At the PBEsol level, a neutral Se-on-S antisite defect (Se<sub>S</sub>) (site 1 of 2) in ordered GeS<sub>0.4</sub>Se<sub>0.4</sub>Te<sub>0.2</sub> (R3m) (40-atom supercell, elemental reference states) shows a formation enthalpy of 0.06 eV.
According to LDA, a neutral H interstitial in Sr2FePbO6 (P21/c) (40-atom cell, from the pure elements) (remark: not the ground state; doubtful: it includes the strain energy of another functional's geometry) has a formation enthalpy of -0.82 eV.
According to r²SCAN+D3(BJ)-ATM, a neutral missing In atom (v<sub>In</sub>) (14-fold site) in intermetallic Rh<sub>2</sub>In<sub>5</sub> (C2/m) (28-atom simulation cell, Rh-rich chemical potentials) (remark: doubtful: it includes the strain energy of another functional's geometry) has a formation enthalpy of 0.85 eV.
At the AM05 level, a neutral missing F atom (v<sub>F</sub>) (site 2 of 3) in cesium tin fluoride (CsSnF<sub>3</sub>) (Pnma) (40-atom supercell, elemental reference states) (remark: doubtful: it includes the strain energy of another functional's geometry) shows a formation enthalpy of 5.10 eV.
At the r²SCAN+D3(BJ) level, a neutral Ge-on-Si antisite defect (Ge<sub>Si</sub>) (next to 3 Ge and 1 Si) in ordered Ge<sub>3.5</sub>Si<sub>1.5</sub>C<sub>2</sub> (Cm) (42-atom supercell, elemental reference states) shows a formation enthalpy of 0.22 eV.
At the N12 level, a neutral Cu-on-Ni antisite (next to 2 Cu and 10 Ni) in Ni8Cu3 (C2/m) (33-atom cell, Ni-rich) (remark: doubtful: it includes the strain energy of another functional's geometry) shows a formation enthalpy of -0.06 eV.
At the optB88-vdW level, a neutral missing Si atom (v<sub>Si</sub>) (site 5 of 5) in Ge<sub>2</sub>Si<sub>9</sub>C (Cm) (36-atom supercell, elemental reference states) (remark: doubtful: it includes the strain energy of another functional's geometry) shows a formation enthalpy of 1.71 eV.
According to r2SCAN, a neutral missing N atom (v<sub>N</sub>) in tantalum niobium nitride (Ta<sub>5</sub>NbN<sub>3</sub>) (R3) (36-atom supercell, elemental reference states) has a formation enthalpy of 2.45 eV.
According to PET-OMat-S (machine-learned potential), a neutral missing Sn atom (v<sub>Sn</sub>) in intermetallic ZrRu<sub>2</sub>Sn (P4/mmm) (32-atom supercell, elemental reference states) has a formation enthalpy of 3.31 eV.
According to optB88-vdW, a neutral interstitial H atom (H<sub>i</sub>) in ordered LaIr<sub>2</sub>Sn<sub>1.5</sub>Ge<sub>0.5</sub> (P-4m2) (30-atom supercell, elemental reference states) (remark: doubtful: it includes the strain energy of another functional's geometry) has a formation enthalpy of -0.01 eV.
At the TM level, a neutral missing Sr atom (v<sub>Sr</sub>) in SrTeO<sub>4</sub> (I4<sub>1</sub>/a) (24-atom supercell, elemental reference states) (remark: doubtful: it includes the strain energy of another functional's geometry) shows a formation enthalpy of 11.25 eV.
According to r2SCAN, a neutral Li interstitial in CaSb2O4 (C2/m) (28-atom cell, from the pure elements) (remark: doubtful: it includes the strain energy of another functional's geometry) has a formation enthalpy of -0.11 eV.